Relaxed structures from a DFT study of W on In's site near the interface of amorphous HfO2 on amorphous In3GaZn2O8

They can include metastable forms and reference structures, such as a clean host or a free molecule. Learned potentials proposed many of the starting structures, and made any amorphous part.

A periodic cell (Ga10Hf40In29O160WZn20, charge -1), relaxed in r2SCAN:
260
Lattice="11 0 0 0 11 0 0 0 26.6804" pbc="T T T"
O 4.314 5.7 0.302
In 1.739 9.207 0.267
O 4.901 0.062 0.574
O 3.482 8.214 0.71
Ga 0.839 4.087 0.818
O 10.51 5.37 0.879
W 9.707 1.792 0.96
Zn 4.854 1.938 1.104
O 0.418 7.726 1.108
O 6.967 5.271 1.401
Zn 6.882 7.339 1.421
O 7.591 9.773 1.413
O 8.829 7.312 1.502
In 9.678 9.322 1.782
O 0.462 2.599 1.911
O 0.734 10.117 1.902
In 4.78 9.49 1.972
Zn 7.116 0.494 2.089
O 1.93 5.006 2.067
In 3.673 6.45 2.107
O 9.481 0.527 2.267
In 1.723 0.925 2.252
In 8.87 5.245 2.283
O 3.422 2.164 2.447
Ga 0.746 6.455 2.44
O 6.267 2.228 2.542
O 9.054 3.12 2.503
Zn 5.946 4.118 2.521
O 5.391 7.59 2.741
O 3.113 10.395 3.025
O 2.15 7.308 3.304
Zn 3.016 3.77 3.458
O 4.571 4.997 3.498
O 5.819 10.658 3.471
O 10.487 5.897 3.658
Zn 4.334 0.883 3.782
In 1.58 9.191 3.838
Zn 7.746 2.4 3.877
O 10.247 9.073 3.87
In 10.944 3.478 3.987
O 0.711 1.272 4.226
O 7.854 5.559 4.166
In 10.026 0.069 4.624
In 5.749 6.559 4.678
In 9.234 7.357 4.712
O 8.077 0.667 4.811
O 7.267 8.037 4.928
O 1.835 3.787 4.985
In 6.667 9.928 5.287
O 3.588 1.423 5.423
O 7.03 3.055 5.587
O 9.737 3.64 5.647
Ga 8.047 4.632 5.815
O 3.885 6.876 5.782
O 1.899 9.104 5.888
In 1.615 1.508 6.196
In 2.617 5.256 6.301
O 6.3 5.432 6.349
O 4.775 9.721 6.354
O 10.816 0.138 6.565
O 9.896 8.055 6.559
Ga 3.451 8.429 6.659
Ga 4.285 0.451 6.837
In 7.672 1.45 6.876
Zn 5.482 3.556 6.854
Zn 0.359 9.233 7.035
O 7.527 10.385 7.161
O 5.612 1.571 7.415
O 8.803 5.411 7.371
O 3.804 4.156 7.546
O 0.974 5.608 7.468
In 10.521 4.052 7.684
O 2.747 0.452 7.822
Ga 9.123 7.149 7.92
O 0.858 2.398 7.964
O 9.064 2.345 8.09
Zn 6.471 6.036 8.142
O 3.014 8.12 8.48
In 10.363 0.631 8.579
O 7.521 7.62 8.735
O 6.374 4.058 8.788
O 0.572 9.783 8.925
Zn 1.371 6.702 9.021
In 7.064 9.758 9.086
O 10.361 7.056 9.284
Zn 5.43 1.338 9.407
Zn 2.124 2.119 9.402
In 2.686 10.032 9.432
In 4.378 4.46 9.574
O 4.928 10.418 9.599
O 7.288 1.141 9.744
O 9.108 10.05 9.736
In 8.02 3.329 9.781
O 10.015 4.282 9.811
O 5.344 6.407 9.75
O 4.019 2.463 9.933
O 2.689 5.649 10.182
Ga 10.536 8.805 10.29
O 10.448 1.258 10.533
In 3.735 7.414 10.586
O 2.309 0.567 10.751
Ga 9.772 5.944 10.8
O 1.267 7.859 10.773
In 6.984 7.106 11.025
O 6.609 9.136 11.138
O 1.652 3.046 11.203
O 7.978 5.294 11.187
In 8.573 0.566 11.278
O 9.146 7.695 11.354
In 10.612 3.084 11.636
O 3.476 9.18 11.588
Ga 5.109 10.151 11.577
O 8.497 2.707 11.798
Zn 0.77 0.403 11.855
In 3.568 1.971 11.973
O 4.046 4.107 12.113
In 2.05 4.891 12.076
O 10.844 9.702 12.086
O 10.863 5.276 12.186
O 5.427 0.908 12.258
O 5.266 6.84 12.468
In 1.39 8.354 12.802
Zn 8.088 4.267 12.915
In 9.143 8.802 13.133
O 8.078 10.695 13.06
O 10.803 1.509 13.165
Ga 4.995 5.181 13.222
O 2.256 6.491 13.468
O 2.602 1.004 13.586
O 5.185 9.862 13.671
O 6.411 4.172 13.774
O 1.214 3.913 13.947
O 10.698 7.579 13.946
O 7.681 7.693 14.042
Zn 5.817 8.037 13.951
Hf 6.358 0.419 14.208
O 9.259 4.655 14.408
Hf 0.082 5.66 14.389
Zn 3.375 10.382 14.36
Zn 9.772 0.716 14.689
Hf 1.171 2.055 14.684
O 2.256 8.784 14.727
O 4.338 5.327 14.984
O 5.218 1.954 15.074
O 8.071 0.436 15.41
Hf 3.121 6.966 15.392
O 0.467 10.939 15.392
Zn 8.314 6.721 15.527
O 10.418 2.42 15.685
Hf 5.831 3.921 15.735
O 4.888 7.984 15.673
O 1.532 5.835 15.964
O 2.465 2.401 16.221
O 5.832 10.773 16.171
O 10.036 5.993 16.27
O 3.105 10.755 16.317
O 7.502 2.827 16.36
Hf 9.272 3.903 16.397
O 6.972 5.465 16.366
Hf 1.361 9.752 16.664
Hf 4.341 1.245 16.828
O 7.648 7.954 17.032
Hf 5.814 8.941 17.186
Hf 7.789 0.94 17.321
O 4.681 3.426 17.328
O 2.517 7.835 17.337
O 10.811 8.31 17.39
O 0.116 4.101 17.609
Hf 0.638 6.439 17.698
O 9.486 10.694 17.659
Hf 1.996 3.324 17.906
O 8.628 4.65 18.201
O 5.931 1.288 18.304
O 9.218 2.066 18.292
Hf 7.086 6.023 18.332
Hf 9.036 8.821 18.32
O 5.313 7.39 18.422
O 4.503 9.892 18.536
O 7.227 10.044 18.516
O 1.285 10.677 18.489
O 3.354 1.906 18.676
O 2.185 5.158 18.759
O 0.88 2.14 19.136
Hf 10.475 0.557 19.245
Hf 3.592 8.144 19.336
Hf 5.23 3.014 19.424
Hf 10.038 3.66 19.432
O 5.984 4.827 19.35
O 10.679 5.848 19.519
O 8.362 7.187 19.474
O 1.466 7.698 19.742
O 10.004 9.482 20
Hf 5.903 10.716 20.031
Hf 2.49 0.681 20.087
O 6.811 2.413 20.489
O 3.622 6.588 20.649
O 4.499 1.032 20.73
O 9.813 1.932 20.73
O 8.682 4.489 20.706
Hf 1.528 5.757 20.654
O 2.722 9.701 20.718
O 5.111 9.061 20.936
O 0.633 0.176 21.022
O 4.273 3.681 21.127
O 0.454 3.986 21.081
Hf 9.307 6.319 21.12
Hf 0.71 9.065 21.176
O 7.353 10.656 21.373
O 2.28 1.923 21.732
O 0.108 6.962 21.893
Hf 7.502 3.431 21.981
Hf 0.29 2.137 22.117
O 8.029 7.567 22.075
Hf 4.411 5.489 22.188
O 6.422 5.15 22.396
O 2.28 5.607 22.535
Hf 3.919 9.131 22.587
Hf 8.199 9.485 22.632
Hf 4.135 2.146 22.65
O 1.97 8.558 22.81
O 10.214 9.369 22.777
O 8.89 5.318 23.044
O 4.196 0.04 23.137
O 6.191 2.295 23.228
O 8.924 2.557 23.259
O 4.789 7.34 23.251
O 4.063 4.053 23.616
O 0.608 0.639 23.743
Hf 7.282 6.53 23.79
Hf 1.363 6.853 23.809
O 0.394 3.202 23.889
O 7.256 8.591 24.246
O 8.59 10.842 24.224
Hf 9.684 4.214 24.543
O 3.189 1.867 24.582
Hf 7.541 1.671 24.655
Hf 10.52 10.188 24.657
O 3.799 9.182 24.845
O 10.973 5.854 24.886
O 6.149 0.183 25.027
O 5.792 5.817 25.016
O 2.822 6.292 25.037
O 0.61 8.451 25.218
Hf 4.098 0.12 25.273
Hf 1.134 1.825 25.326
O 7.933 3.54 25.351
O 8.469 6.198 25.434
Hf 3.772 4.289 25.571
Hf 4.512 7.364 25.585
Hf 7.354 9.831 26.021
O 9.326 9.074 26.14
O 10.614 0.573 26.155
O 2.247 0.213 26.332
O 5.205 3.133 26.343
O 10.444 3.061 26.305
O 2.068 3.503 26.28
Zn 6.667 4.597 26.319
Hf 10.066 7.072 26.317
O 8.081 1.035 26.619
O 6.057 8.329 26.595

A periodic cell (Ga10Hf40In29O160WZn20, charge +3), relaxed in r2SCAN:
260
Lattice="11 0 0 0 11 0 0 0 26.6804" pbc="T T T"
O 5.973 8.346 0.041
In 1.716 9.161 0.229
O 4.149 5.617 0.398
O 5.05 10.982 0.554
Ga 0.729 4.064 0.736
O 3.385 8.103 0.736
W 9.559 1.798 0.768
O 10.461 5.415 0.902
O 0.28 7.779 1.135
Zn 5.138 1.845 1.226
O 6.88 5.215 1.403
Zn 6.784 7.19 1.383
O 8.723 7.334 1.526
O 7.617 9.915 1.458
O 8.9 3.215 1.635
O 0.466 2.407 1.684
In 9.657 9.371 1.75
O 0.711 10.157 1.813
In 1.942 0.864 1.931
In 4.814 9.326 1.861
O 9.506 0.654 2.194
In 3.514 6.223 2.238
O 1.553 4.783 2.327
In 8.786 5.277 2.29
Ga 0.554 6.427 2.404
O 3.615 2.007 2.525
Zn 7.21 0.333 2.676
O 6.463 2.197 2.749
Zn 6.061 4.102 2.734
O 5.274 7.402 2.745
O 3.12 10.23 2.843
O 1.981 7.234 3.277
O 5.731 10.343 3.545
In 0.511 3.318 3.691
O 4.512 4.83 3.66
O 10.259 6.016 3.689
In 1.487 9.218 3.664
Zn 4.229 0.493 3.843
O 10.239 9.314 3.858
O 7.541 5.011 4.041
O 1.078 1.139 4.089
Zn 7.837 2.498 4.139
Zn 3.576 3.165 4.107
In 10.068 0.503 4.487
O 9.734 2.724 4.498
In 5.67 6.524 4.641
O 7.981 0.461 4.656
In 9.38 7.592 4.724
O 7.343 7.877 4.847
O 1.966 3.639 5.17
In 6.731 9.785 5.327
O 3.751 1.476 5.404
O 3.814 6.919 5.67
O 1.87 9.256 5.694
O 7.155 3.021 5.939
Ga 7.825 4.738 5.875
In 1.695 1.424 6.172
In 2.683 5.285 6.334
O 4.781 9.708 6.286
O 6.258 5.583 6.411
O 10.818 0.265 6.462
Ga 3.357 8.499 6.508
O 9.942 8.147 6.597
Ga 4.344 0.406 6.891
Zn 0.4 9.365 6.948
O 9.155 5.378 6.951
Zn 5.517 3.499 7.069
In 7.666 1.37 7.196
O 7.512 10.319 7.179
O 5.592 1.543 7.513
O 1.046 5.631 7.481
O 3.879 4.268 7.62
O 2.759 0.351 7.768
In 10.707 4.078 7.846
O 0.984 2.397 7.943
Ga 9.225 7.058 7.853
O 9.229 2.46 7.983
Zn 6.265 6.152 8.229
O 2.88 8.151 8.255
In 10.484 0.716 8.537
O 7.605 7.501 8.647
O 6.401 4.178 8.827
O 0.544 9.853 8.846
Zn 1.499 6.824 9.01
In 7.084 9.578 9.081
O 10.42 7.036 9.252
Zn 2.208 2.054 9.398
Zn 5.477 1.29 9.537
In 2.688 9.867 9.487
O 5.048 10.374 9.549
O 7.397 1.313 9.58
In 4.364 4.51 9.698
O 9.078 10.084 9.685
In 8.052 3.421 9.796
O 10.027 4.33 9.815
O 4.07 2.477 9.925
O 5.296 6.496 9.894
O 2.66 5.705 10.243
Ga 10.524 8.865 10.227
O 10.469 1.289 10.497
O 2.345 0.522 10.688
O 1.313 8.07 10.695
Ga 9.806 5.994 10.808
In 7.011 7.072 11.14
In 8.585 0.591 11.208
O 1.67 3.021 11.185
O 8.025 5.291 11.208
In 3.741 7.25 11.16
O 6.68 9.102 11.153
O 9.172 7.729 11.307
O 3.55 9.229 11.546
Ga 5.185 10.138 11.565
In 10.624 3.08 11.666
Zn 0.81 0.429 11.832
O 8.509 2.71 11.771
In 3.591 1.958 11.961
O 10.806 9.757 12.05
O 4.078 4.138 12.068
In 2.033 4.842 12.123
O 5.478 0.924 12.154
O 10.872 5.284 12.175
O 5.372 6.825 12.586
In 1.316 8.394 12.789
Zn 8.04 4.215 12.925
O 8.073 10.748 13.004
O 10.823 1.519 13.142
In 9.131 8.856 13.098
O 2.59 6.651 13.165
Ga 4.973 5.157 13.286
O 2.601 1.008 13.543
O 5.215 9.902 13.648
O 6.378 4.127 13.794
O 1.205 3.954 13.94
O 10.69 7.546 13.861
O 7.72 7.689 14.003
Zn 5.879 8.105 14.038
Hf 6.37 0.47 14.213
Zn 3.381 10.392 14.339
O 9.201 4.604 14.403
Hf 10.958 5.63 14.382
Zn 9.777 0.741 14.677
Hf 1.175 2.052 14.693
O 2.23 8.803 14.669
O 4.287 5.332 15.006
O 5.176 1.958 15.065
O 8.073 0.459 15.383
Hf 3.128 7.038 15.363
O 0.482 10.975 15.373
Zn 8.257 6.755 15.561
O 10.427 2.449 15.65
O 4.882 8.031 15.688
Hf 5.796 3.931 15.769
O 1.47 5.955 15.82
O 2.457 2.406 16.217
O 9.975 5.992 16.244
O 5.854 10.799 16.17
O 3.11 10.738 16.29
O 7.458 2.832 16.355
Hf 9.237 3.883 16.415
O 6.91 5.497 16.375
Hf 1.349 9.766 16.67
Hf 4.32 1.236 16.831
O 7.622 7.994 17.033
Hf 5.797 8.985 17.227
Hf 7.764 0.95 17.31
O 4.634 3.447 17.344
O 2.492 7.861 17.291
O 10.787 8.324 17.367
O 0.122 4.149 17.574
Hf 0.62 6.451 17.641
O 9.457 10.715 17.651
Hf 2.002 3.347 17.902
O 9.228 2.121 18.206
O 8.602 4.687 18.192
O 5.907 1.303 18.295
Hf 7.04 6.049 18.349
Hf 9.026 8.84 18.327
O 5.286 7.42 18.438
O 1.275 10.701 18.476
O 4.477 9.94 18.557
O 7.211 10.07 18.55
O 3.337 1.908 18.672
O 2.162 5.21 18.72
O 0.87 2.174 19.118
Hf 10.462 0.598 19.21
Hf 5.197 3.02 19.413
Hf 10.025 3.717 19.399
O 5.979 4.83 19.383
Hf 3.579 8.186 19.369
O 10.654 5.912 19.494
O 8.302 7.229 19.489
O 1.464 7.756 19.745
O 9.999 9.501 19.996
Hf 2.469 0.696 20.084
Hf 5.892 10.755 20.06
O 6.801 2.403 20.442
Hf 1.494 5.808 20.62
O 4.474 1.062 20.744
O 9.777 1.976 20.66
O 8.681 4.554 20.696
O 3.592 6.618 20.662
O 2.694 9.737 20.755
O 0.594 0.218 21.009
O 0.434 4.018 21.041
O 5.074 9.091 20.955
O 4.253 3.701 21.127
Hf 9.258 6.398 21.121
Hf 0.688 9.099 21.181
O 7.291 10.701 21.465
O 2.247 1.946 21.73
Hf 7.45 3.502 21.885
O 0.071 7.015 21.88
Hf 0.247 2.18 22.049
O 7.957 7.622 22.119
Hf 4.352 5.501 22.193
O 6.362 5.185 22.409
O 2.224 5.627 22.523
Hf 4.083 2.171 22.63
Hf 3.903 9.143 22.62
Hf 8.132 9.517 22.703
O 1.951 8.576 22.843
O 10.164 9.401 22.821
O 8.818 5.402 23.043
O 8.89 2.613 23.148
O 4.156 0.057 23.175
O 6.155 2.338 23.155
O 4.805 7.344 23.298
O 4.023 4.063 23.623
O 0.571 0.67 23.761
O 0.389 3.255 23.818
Hf 7.157 6.572 23.801
Hf 1.312 6.863 23.791
O 7.175 8.643 24.328
O 8.586 10.916 24.28
Hf 7.493 1.725 24.489
Hf 9.656 4.251 24.453
O 3.182 1.907 24.613
Hf 10.488 10.223 24.653
O 10.889 5.902 24.892
O 3.786 9.203 24.922
O 6.147 0.25 25.004
O 2.76 6.322 25.035
O 5.697 5.779 25.119
Hf 1.152 1.922 25.246
O 0.546 8.492 25.232
Hf 4.112 0.151 25.296
O 7.938 3.527 25.298
O 8.353 6.241 25.46
Hf 3.836 4.215 25.604
Hf 4.396 7.325 25.645
Hf 7.227 9.872 26.097
O 10.476 3.089 26.17
O 9.252 9.145 26.167
O 10.713 0.648 26.251
O 2.063 3.568 26.287
Zn 6.689 4.534 26.325
Hf 9.952 7.112 26.302
O 5.243 3.034 26.389
O 2.309 0.276 26.452
O 8.103 1.148 26.576

A periodic cell (Ga10Hf40In29O160WZn20, charge +3), relaxed in r2SCAN:
260
Lattice="11 0 0 0 11 0 0 0 26.6804" pbc="T T T"
O 6.01 8.406 0.015
In 1.724 9.207 0.231
O 4.257 5.741 0.344
O 5.027 0.082 0.558
O 3.438 8.219 0.716
W 9.561 1.847 0.778
Ga 0.81 4.123 0.772
O 10.524 5.449 0.952
O 0.342 7.8 1.134
Zn 5.135 1.935 1.198
O 6.931 5.32 1.402
Zn 6.825 7.307 1.42
O 7.606 9.959 1.472
O 8.775 7.392 1.557
O 8.9 3.257 1.655
O 0.487 2.535 1.809
In 9.662 9.419 1.76
O 0.696 10.197 1.807
In 1.907 0.912 1.907
In 4.807 9.48 1.894
In 3.569 6.478 2.129
O 9.519 0.707 2.202
O 1.81 4.95 2.185
In 8.827 5.317 2.295
Ga 0.64 6.468 2.432
O 3.557 2.12 2.458
Zn 7.173 0.376 2.679
O 6.429 2.251 2.728
Zn 6.107 4.173 2.713
O 5.321 7.59 2.75
O 3.099 10.375 2.858
O 2.016 7.373 3.287
Zn 3.164 3.735 3.396
O 4.568 5.041 3.49
O 5.656 10.492 3.594
O 10.329 6 3.692
In 1.488 9.334 3.699
Zn 4.185 0.743 3.865
In 0.351 3.185 3.86
O 10.227 9.312 3.87
O 7.595 4.962 4.046
O 0.977 1.058 4.157
Zn 7.733 2.505 4.177
In 9.969 0.426 4.563
In 5.626 6.597 4.635
O 7.905 0.455 4.659
O 9.604 2.642 4.663
In 9.365 7.568 4.692
O 7.339 7.908 4.78
O 1.968 3.826 4.918
In 6.67 9.786 5.32
O 3.638 1.263 5.576
O 3.748 6.898 5.65
O 1.871 9.363 5.753
Ga 7.766 4.712 5.899
O 7.052 3.006 5.978
In 1.667 1.04 6.238
In 2.652 5.237 6.308
O 6.25 5.654 6.377
O 4.812 9.566 6.4
O 10.713 0.097 6.513
Ga 3.317 8.449 6.537
O 9.942 8.001 6.591
Ga 4.332 0.26 7
O 9.112 5.258 7.008
Zn 0.358 9.219 7.001
Zn 5.417 3.379 7.069
In 7.622 1.337 7.208
O 7.52 10.277 7.17
O 1.02 5.505 7.49
O 5.563 1.455 7.558
O 3.867 4.273 7.615
In 10.699 3.944 7.846
O 2.767 0.193 7.933
O 0.973 2.243 7.897
Ga 9.207 6.939 7.867
O 9.208 2.376 7.994
Zn 6.213 6.099 8.219
O 2.797 8.057 8.255
In 10.402 0.608 8.569
O 7.597 7.423 8.672
O 6.369 4.126 8.813
O 0.494 9.764 8.876
Zn 1.471 6.714 9.013
In 7.069 9.508 9.067
O 10.417 6.964 9.262
Zn 2.195 1.91 9.377
Zn 5.469 1.228 9.588
O 7.385 1.29 9.604
In 2.62 9.736 9.57
O 5.08 10.302 9.567
In 4.338 4.446 9.697
O 9.042 10.034 9.703
In 8.022 3.386 9.805
O 10.017 4.255 9.818
O 4.038 2.41 9.916
O 5.269 6.441 9.896
Ga 10.49 8.793 10.249
O 2.639 5.64 10.258
O 10.443 1.221 10.517
O 2.325 0.437 10.743
O 1.319 8.027 10.713
Ga 9.802 5.924 10.812
In 6.999 7.013 11.113
In 8.545 0.549 11.227
O 1.657 2.955 11.179
O 8.017 5.237 11.21
In 3.729 7.172 11.191
O 6.704 9.044 11.179
O 9.175 7.664 11.313
O 3.568 9.157 11.564
Ga 5.2 10.074 11.572
In 10.613 3.021 11.659
O 8.497 2.668 11.788
Zn 0.774 0.376 11.853
In 3.566 1.895 11.956
O 5.471 0.875 12.149
O 4.077 4.081 12.071
In 2.026 4.771 12.132
O 10.782 9.699 12.061
O 10.866 5.225 12.182
O 5.377 6.769 12.591
In 1.306 8.35 12.804
Zn 8.048 4.173 12.943
O 8.063 10.708 13.028
In 9.11 8.806 13.097
O 10.824 1.483 13.163
O 2.579 6.598 13.171
Ga 4.973 5.1 13.289
O 2.619 0.982 13.578
O 5.222 9.864 13.658
O 6.386 4.093 13.811
O 10.683 7.501 13.867
O 1.215 3.913 13.955
O 7.717 7.65 14.024
Zn 5.877 8.058 14.036
Hf 6.367 0.442 14.22
Zn 3.391 10.352 14.346
O 9.208 4.571 14.42
Hf 10.968 5.591 14.386
Zn 9.781 0.713 14.697
Hf 1.184 2.013 14.709
O 2.236 8.771 14.667
O 4.294 5.304 15.01
O 5.19 1.942 15.085
O 8.071 0.46 15.396
Hf 3.135 7.01 15.365
O 0.486 10.945 15.387
Zn 8.275 6.734 15.579
O 10.439 2.422 15.676
O 4.888 8.002 15.698
Hf 5.806 3.919 15.786
O 1.483 5.921 15.825
O 2.469 2.384 16.228
O 9.991 5.972 16.249
O 5.853 10.776 16.17
O 3.115 10.715 16.296
O 7.47 2.83 16.383
Hf 9.255 3.863 16.431
O 6.912 5.49 16.392
Hf 1.359 9.749 16.69
Hf 4.323 1.216 16.837
O 7.641 7.989 17.04
Hf 5.813 8.97 17.222
Hf 7.779 0.95 17.322
O 2.489 7.844 17.287
O 4.631 3.449 17.358
O 10.795 8.314 17.379
O 0.142 4.145 17.586
Hf 0.636 6.442 17.637
O 9.475 10.718 17.664
Hf 2.026 3.348 17.903
O 9.244 2.123 18.223
O 8.626 4.689 18.205
O 5.917 1.3 18.296
Hf 9.039 8.843 18.337
Hf 7.059 6.044 18.358
O 5.304 7.418 18.449
O 4.495 9.941 18.549
O 1.284 10.699 18.491
O 7.225 10.07 18.551
O 3.348 1.904 18.676
O 2.182 5.21 18.726
O 0.889 2.18 19.131
Hf 10.476 0.605 19.222
Hf 5.208 3.018 19.417
Hf 10.052 3.726 19.41
O 6.005 4.821 19.393
Hf 3.611 8.196 19.384
O 10.684 5.924 19.501
O 8.323 7.231 19.492
O 1.501 7.772 19.764
O 10.011 9.506 20.012
Hf 2.478 0.715 20.097
Hf 5.906 10.767 20.052
O 6.821 2.398 20.439
Hf 1.53 5.821 20.625
O 4.491 1.083 20.741
O 9.793 1.992 20.677
O 8.713 4.569 20.711
O 3.626 6.616 20.661
O 2.715 9.762 20.766
O 5.086 9.1 20.943
O 0.607 0.235 21.024
O 4.285 3.722 21.139
O 0.459 4.034 21.052
Hf 9.297 6.415 21.118
Hf 0.71 9.114 21.189
O 7.303 10.714 21.459
O 2.264 1.968 21.739
Hf 7.468 3.509 21.871
O 0.104 7.037 21.888
Hf 0.264 2.204 22.061
O 8.003 7.654 22.109
Hf 4.396 5.529 22.203
O 6.413 5.219 22.399
O 2.258 5.652 22.53
Hf 4.104 2.2 22.634
Hf 3.917 9.187 22.615
Hf 8.167 9.547 22.698
O 10.194 9.435 22.837
O 1.97 8.609 22.853
O 8.887 5.444 23.054
O 4.203 0.095 23.166
O 6.178 2.371 23.165
O 8.904 2.649 23.163
O 4.809 7.394 23.291
O 4.057 4.096 23.634
O 0.583 0.706 23.772
O 0.405 3.287 23.833
Hf 7.24 6.594 23.796
Hf 1.349 6.889 23.795
O 7.226 8.664 24.324
O 8.606 10.949 24.294
Hf 7.514 1.77 24.502
Hf 9.688 4.295 24.482
O 3.193 1.922 24.595
Hf 10.51 10.26 24.663
O 10.95 5.924 24.927
O 3.798 9.256 24.903
O 6.172 0.281 25.017
O 2.809 6.366 25.036
O 5.766 5.838 25.066
O 0.564 8.524 25.235
Hf 4.129 0.193 25.291
Hf 1.179 1.964 25.25
O 7.977 3.559 25.331
O 8.422 6.251 25.473
Hf 3.859 4.311 25.607
Hf 4.473 7.395 25.595
Hf 7.269 9.904 26.087
O 10.532 3.136 26.221
O 9.287 9.182 26.19
O 10.731 0.706 26.277
O 2.119 3.581 26.303
Zn 6.73 4.624 26.328
Hf 10.016 7.144 26.327
O 2.308 0.313 26.442
O 5.272 3.132 26.383
O 8.113 1.19 26.592
